Calculated properties

formula; space group; system; method; remark; result
francium potassium chloride FrK3Cl4; No. 65; Ra_{K} (site 1 of 2), 1/12 substitution; r²SCAN; -; "a-axis length 9.466 Å; unit cell dimension b 13.27 Å; c lattice constant 4.634 Å; mean dopant–neighbour distance over the 6 closest atoms 3.150 Å; relative change in mean atomic volume 4.048 %"
scandium nickel germanide ScNi2Ge3; No. 139; -; PBEsol; -; "elastic tensor component C33 221.2 GPa; elastic tensor component C44 54.94 GPa; νH 0.316; polycrystalline P-wave velocity 5.348 km s⁻¹; polycrystalline transverse sound velocity 2.776 km s⁻¹; Debye temperature derived from elastic moduli 372.8 K"
HfAu5; Cmmm; -; HSE06; -; density of states within about 0.2 eV of the Fermi energy 0.352 states/eV per atom
FeCo4Ga3; P4/mmm; Cu substituting for Fe, 1 in 4; PBEsol; -; substitution energy 0.56 eV
radium cadmium phosphide RaCd2P2; No. 139; Cd_{i}^{0}, 25-site supercell, all Δμ = 0 relative to the elemental phases; HSE06; doubtful: it includes the strain energy of another functional's geometry; formation energy E_f 4.11 eV
intermetallic Mg2Y3In; No. 123; (110) surface plane, 10.6 Å thick film; r²SCAN; -; density of states within about 0.2 eV of the Fermi energy 1.156 states/eV per atom
InGa2AsSb2; Cm; (010) surface, 8.6 Å film; GAM; -; calculated minimum direct band gap 0.955 eV
PbBiO2F; P21/m; neutral O vacancy (next to 3 Bi and 1 Pb), 30-atom cell, from the pure elements; LDA; doubtful: it includes the strain energy of another functional's geometry; formation energy E_f 3.69 eV